According to r²SCAN, a (01-12)-oriented surface of Al7Au3Dy (space group R-3c, #167) (a half-occupied layer of Al termination above Au, Al and Dy and, on the other side, a half-occupied layer of Al termination above Al and AuAl) has a mean surface energy γ of 1.46 J m⁻² and a directionally averaged mean tensile surface stress f of 1.0 N/m.

According to r²SCAN, the (0001) surface of Nb3AlC2 (space group P63/mmc) (ending in Nb over C and, on the other side, ending in Al over Nb) has a mean surface energy γ of 2.45 J m⁻² and a directionally averaged mean tensile surface stress f of 1.1 N/m.

According to r²SCAN, a (001)-oriented surface of SnRu2Sc3 (space group P4/mmm, #123) (Sn termination above Sc and, on the other side, Sc termination above Ru) has a mean surface energy γ of 1.21 J m⁻² and a directionally averaged mean tensile surface stress f of 3.1 N/m.

At the r²SCAN level, a (0001)-oriented surface of RuRhSr2O6 (space group R-3, #148) (Rh termination above SrO3 and, on the other side, SrO3 termination above Ru) shows a mean surface energy γ of 1.49 J m⁻² and a directionally averaged mean tensile surface stress f of -0.7 N/m.

According to r²SCAN, a (110)-oriented surface of TaTi7C8 (space group Fm-3m, #225) (Ti3TaC4 termination above Ti4C4 and, on the other side, Ti4C4 termination above Ti3TaC4) has a mean surface energy γ of 3.99 J m⁻² and a directionally averaged mean tensile surface stress f of 1.8 N/m.

At the r²SCAN level, a (10-11)-oriented surface of AlTa4C3 MAX phase (TaAl termination above C and, on the other side, Ta termination above TaC) shows a mean surface energy γ of 3.11 J m⁻² and a directionally averaged mean tensile surface stress f of 1.8 N/m.

According to r²SCAN, a (100)-oriented surface of PdCr3N (space group P-4m2, #115) (CrPd termination above Cr2N and, on the other side, Cr2N termination above CrPd) has a mean surface energy γ of 1.69 J m⁻² and a directionally averaged mean tensile surface stress f of 1.9 N/m.

According to r²SCAN, the (210) surface of Sr3NF3 (space group Pm-3m) (ending in F (out of SrF2) over SrF (out of Sr2NF) and SrF2 and, on the other side, ending in SrN (out of Sr2NF) over SrF (out of SrF2) and Sr2NF) has a mean surface energy γ of 0.67 J m⁻², a depth of empty surface states below the conduction band minimum of 0.82 eV and a directionally averaged mean tensile surface stress f of 0.8 N/m.